hexagonal niobium tin sulfide Nb₃SnS₆ in No. 182, neutral Nbᵢ, 40-atom host supercell, chemical potentials taken from the elemental phases by mBEEF (remark: doubtful: it includes the strain energy of another functional's geometry) -> E_form 1.52 eV
K2NiF4-type barium orthostannate, C_O (next to 1 Sn), with 25% carbon by revPBE0 -> theoretical maximum gap around the Fermi energy 2.244 eV, theoretical occupied-unoccupied gap 2.244 eV, net spin magnetic moment per cell 2 Bohr magnetons, largest local spin magnetic moment μ_spin 0.772 Bohr magnetons